Crystal & Case & Method & Lowest Ta–Cl WBI & Maximum Ta–Cl Wiberg bond index & Tantalum–water Wiberg bond order (WBO) \\
\hline
[TaCl5(H2O)] (solvent: water) & singlet octahedral complex & ωB97M-V/SMD//B3LYP-D4 with no outer waters & 0.87 & 1.05 & 0.38 \\